Calculated properties

Crystal	Space group	Case	Functional	Result	measured
SrCaAuCu	Amm2	-	r2SCAN meta-GGA	formation energy from the elements -0.46 eV/atom	-
α-SnS	Pnma	-2.25% biaxial strain in the (001) plane	r2SCAN meta-GGA	d_max from Sn to its first coordination shell 2.655 Å; perpendicular strain ε_⊥ along the (001) normal 3.445 %	-
Ir2PtNiAl2	P4mm	-	PET-OMat-S (machine-learned potential)	elastic stiffness constant C44 116.2 GPa; Poisson's ratio (Voigt–Reuss–Hill average) 0.322; polycrystalline P-wave velocity 4.881 km/s; transverse elastic wave velocity in the polycrystal 2.499 km/s; Θ_D (elastic) 349.0 K	-
Nb3N2	R-3c	-	DFT (PBEsol)	electronic density of states near the Fermi level (within about 0.2 eV) 0.510 states/eV per atom; G_H 137.9 GPa; polycrystalline Young's modulus (Hill) 357.7 GPa; elastic stiffness constant C11 476.8 GPa; elastic stiffness constant C12 182.4 GPa; elastic stiffness constant C13 220.5 GPa	-
Na2SrPbBr6	R3	-	WC	volume 33.3 Å^3/atom	-
CsNaMg2P2	P4mm	-	HSE06 hybrid DFT	calculated lowest direct bandgap 1.986 eV	-
In3Ga2As5	Imm2	-	HSE06 hybrid DFT	m_e* 0.03 m₀	Ga0.4In0.6As (alloy, F-43m): electron mass = 0.038 m_e (300 K, n-type, n = 1e18 to 1e19 cm-3, infrared reflectivity)
Nb5Mo3	P4/mmm	at 6 GPa	mBEEF	calculated E_g 0.00 eV	-
Sc2SSe2	R-3m	-	r2SCAN meta-GGA	calculated lowest direct bandgap 2.171 eV	-
TiAu2	I4/mmm	+2.4% uniaxial strain along [100]	r2SCAN meta-GGA	lowest q = 0 optical phonon frequency ν_opt (minus sign if imaginary) 112.7 cm^-1	-
Co2AlSi2	P-3m1	-	r2SCAN meta-GGA	volume 12.0 Å^3/atom	-
ScPdAuZn	F-43m	-	DFT (PBEsol)	elastic stiffness constant C44 50.85 GPa; direction-averaged Drude plasma frequency 6.228 eV; (ρλ)_avg over directions 9.381 10⁻¹⁶ Ω m²; Poisson's ratio (Voigt–Reuss–Hill average) 0.406	-
Hg3Zn2Te5	I-4m2	-	r²SCAN+D3(BJ)	m_e* 0.03 m₀	-
Cd4SSeTe2	R3m	(0001)-plane biaxial strain: +1%	DFT-LDA	volume 29.9 Å^3/atom	-
Cd3Al2Te6	R3	fixed Zn3Al2Te6 cell	HSE06 hybrid DFT	calculated lowest direct bandgap 2.269 eV	-
SrMgSi	P4_2/mmc	-	DFT (PBEsol)	lowest q = 0 optical phonon frequency ν_opt (minus sign if imaginary) -45.10 cm^-1	-